DFT results

At the DFT (r2SCAN) level, Ca5RhAu4 in P4/mmm shows a resistivity × MFP, worst axis of 13.3 ×10⁻¹⁶ Ω m².
At the DFT (r2SCAN) level, TiTa6Rh in Amm2, #38 shows a resistivity × MFP, worst axis of 8.37 ×10⁻¹⁶ Ω m².
According to DFT (r2SCAN), Au5InSb in P4/mmm, #123 has a resistivity × MFP, worst axis of 13.0 ×10⁻¹⁶ Ω m².
At the DFT (r2SCAN) level, Rh3Pt3Zn2 in Pmmm, #47 shows a resistivity × MFP, worst axis of 10.8 ×10⁻¹⁶ Ω m².
According to DFT (r2SCAN), Sc5CuZn4 in P4/mmm, #123 has a resistivity × MFP, worst axis of 14.3 ×10⁻¹⁶ Ω m².
At the DFT (r2SCAN) level, Nb6Mo3Ru in P2_1/m, #11 shows a resistivity × MFP, worst axis of 11.8 ×10⁻¹⁶ Ω m².
According to DFT (r2SCAN), Sc5PtZn4 in P4/mmm, #123 has a resistivity × MFP, worst axis of 16.7 ×10⁻¹⁶ Ω m².
According to DFT (r2SCAN), Sm5Ga3 in I4/mcm, #140 has a resistivity × MFP, worst axis of 70.8 ×10⁻¹⁶ Ω m² and a transport spin polarisation of -12 %.
According to DFT (r2SCAN), Ba6Pt2Zn in P-31m has a resistivity × MFP, worst axis of 67.0 ×10⁻¹⁶ Ω m² and a transport spin polarisation of -13 %.
At the DFT (r2SCAN) level, NaYbSe2 in R-3m, #166 shows a resistivity × MFP, worst axis of 442 ×10⁻¹⁶ Ω m².
At the DFT (r2SCAN) level, Co3Ni2Pd2 in C2/m, #12 shows a resistivity × MFP, worst axis of 10.7 ×10⁻¹⁶ Ω m² and a transport spin polarisation of 60 %.
According to DFT (r2SCAN), YPdIn5 in P4/mmm, #123 has a resistivity × MFP, worst axis of 23.6 ×10⁻¹⁶ Ω m².